Crystal & System & Method & Remark & Formation energy referenced to gas-phase CH$_{4}$ and H$_{2}$ [eV] & E$_{ads}$ − E$_{ads}$(clean surface), positive if weaker [eV] \\
\hline
CHCHCHC(CH)CHC on CN-precovered Ru(0001) (2.0 CN/nm²) & 1.02 nm² cell & optB88-vdW//rev-vdW-DF2 & the same calculation in rev-vdW-DF2 missed its lab check on clean surfaces & 6.32 & 0.11 \\